DFT results

According to r2SCAN with semicore states, an O atom (bonded to 1 In, 1 Ga and 1 Zn at 1.84 to 2.07 Å) in amorphous InGaZnO4 of low density (5.53 g/cm³) (defect-free, quenched sample 4) (remark: such values missed their lab check; a learned potential made the glass) has a nuclear quadrupole coupling constant C_Q of ¹⁷O of 4.82 MHz.